ordered MgGeP1.5As0.5 (#6), -2% [001] uniaxial strain
functional: r²SCAN0
E(ε) − E(0): 2.467 meV atom⁻¹
longitudinal stress in uniaxial tension (+) or compression (−): -1.761 GPa

W (Im-3m), -2.25% uniaxial strain along [111], other dimensions held
functional: GFN1-xTB (tight binding)
E(ε) − E(0): 15.05 meV atom⁻¹
longitudinal stress in uniaxial tension (+) or compression (−): -13.77 GPa

Al7Cu2Pt5 (#65), (001)-plane biaxial strain: -1.6%
functional: r²SCAN
remark: doubtful
E(ε) − E(0): 4.755 meV atom⁻¹

SnHgCu2S3Te (#8), +5.4% shear, axes [001] and [010]
functional: GGA-PBEsol
E(ε) − E(0): 5.097 meV atom⁻¹
shear stress τ: 1.322 GPa

Nb13LiO33 (#12), +2.25% shear, axes [100] and [010]
functional: PET-OMat-S+D3(BJ) (machine-learned potential)
remark: doubtful: the cells may differ in a second way, such as a distortion that only some of them made, so their differences needn't come from the stated change
E(ε) − E(0): 0.296 meV atom⁻¹

NiCoFe5 (#160), under biaxial strain of +4.5% in the (10-10) plane, other dimensions fixed
functional: MEAM (force field)
E(ε) − E(0): 51.99 meV atom⁻¹
mean in-plane normal stress in the tension-positive convention: 14.15 GPa

3R graphite (C), -1.5% [11-20] uniaxial strain
functional: vdW-DF2
E(ε) − E(0): 6.513 meV atom⁻¹
longitudinal stress in uniaxial tension (+) or compression (−): -14.88 GPa

La2YBiO4Te2 (Amm2), -1% uniaxial strain along [010]
functional: MACE-MPA-0 (machine-learned potential)
E(ε) − E(0): 0.827 meV atom⁻¹
longitudinal stress in uniaxial tension (+) or compression (−): -1.243 GPa